Computed values

We ran r2SCAN on r2SCAN+rVV10 geometries on an isolated slab with 6 metal-atom layers built from bulk ferroelectric Pca21 HfO2 in the (001) orientation (polar axis c, at -3% biaxial strain, with 1 × (OH⁻ added on the positive face and H⁺ added on the negative face) per 25 Å² cell) (remark: not checked against measurements; rough, as the bare film leaves this phase) and found that its energy change from the bare film (per pair of charges put on the faces, taking up H2O, negative if favorable) is -0.609 eV.

We ran r2SCAN+rVV10 on an isolated Mo adatom on Ta(110) with 25% Zn in the top layer (remark: the added element's arrangement is assumed) and found that its distance to the nearest Ta atom (at the easiest hop's saddle) is 2.39 Å, its height above the clean surface's outermost atom (at the easiest hop's saddle) is 1.74 Å, its Bader charge (at the easiest hop's saddle) is -0.26 e and its magnitude of its Hirshfeld spin moment (at the easiest hop's saddle) is 1.95 μB.

When the In_Si-Ga_Si complex in diamond cubic elemental silicon (#227) (charge -1, spin 1/2, about C3v symmetry, nucleus: Ga with 3 Si at 2.36 to 2.37 Å and 1 In at 2.68 Å, part of the defect and with the most spin) is calculated with DD-PBE0 on HSE06 geometries, the net spin on the atom (in its Voronoi cell) is 0.257 electrons.

We ran PBEsol ΔSCF on r2SCAN+rVV10 geometries on a Si atom (in SiH; bonded to H, and to 4 Mo of the surface) of reacted SiH4 (split into SiH (on Mo) and 3 × H (on Mo)) on uncovered (110) face of molybdenum (coverage 0.89 per nm²) (remark: its lab check passed, but had no case like this; other products may be lower) and found that its core-level Si 2p3/2 binding energy (from the Fermi level, calibrated to one measured line) is 99.10 eV.

When the Ti_i defect in β-trisilicon tetranitride (in the lowest form on its migration path) is calculated with DFT-PBEsol (remark: the supercell may bias an open shell's anisotropy; not checked against measurements), the lowest principal value of the elastic dipole (positive if it expands the crystal) (charge +2, Fermi level at the valence band top) is 2.5 eV, the middle principal value of the elastic dipole (positive if it expands the crystal) (charge +2, Fermi level at the valence band top) is 3.9 eV and the highest principal value of the elastic dipole (positive if it expands the crystal) (charge +2, Fermi level at the valence band top) is 3.9 eV.

We ran r2SCAN ΔSCF on r2SCAN+rVV10 geometries on an N atom (in C12H34N4Zr; bonded to H, 2 C and Zr; donating an H bond to O) of reacted Zr(NEtMe)4 (turned into C12H34N4Zr (with H2 from the slab, on O)) on SiO2 (amorphous, 4.1 surface OH per nm²) (coverage 0.69 per nm²) (remark: not checked against measurements; one small patch, and a learned potential made the glass; the surface is metastable, as it has a lower form; other products may be lower) and found that its core-level N 1s binding-energy shift (relative to N bonded to 2 C and Zr in gaseous Zr(NEtMe)4) is 2.50 eV, its initial-state part of the N 1s shift (relative to N bonded to 2 C and Zr in gaseous Zr(NEtMe)4) is 2.53 eV and its final-state (screening) part of the N 1s shift (relative to N bonded to 2 C and Zr in gaseous Zr(NEtMe)4) is -0.03 eV.

We ran PBE0-D3(BJ)/SMD//B3LYP-D4 on H3O⁺-assisted hydrolysis of Si(OH)3–OSi(OH)3 (a cluster mimicking SiO2) at the Si–O bond in water (4 further explicit waters, etchant at 1 mol/L, associative path) (remark: this method missed its lab check; the change with temperature is unreliable; probably too high, as the hydronium must stay beside the bond) and found that its log10 of the Eyring rate per bond in s⁻¹ (80 °C, 1 mol/L of etchant) is -1.1 and its log10 of the Eyring rate per bond in s⁻¹ (160 °C, 1 mol/L of etchant) is -0.5.

We ran LAK on r2SCAN geometries on an O atom (bonded to 2 Ga and 1 Zn; 2.60 Å from the defect) at interstitial H (charge -1; as H on metal; nearest metals Ga at 1.7 Å, Zn at 1.9 Å, Ga at 2.4 Å, Ga at 2.6 Å and Ga at 3.2 Å) in amorphous InGaZnO4 (cooled at 3 K/ps) (remark: such values missed their lab check; a learned potential made the glass; usually not the lowest form at this charge) and found that its quadrupole coupling C_Q of ¹⁷O is 4.29 MHz.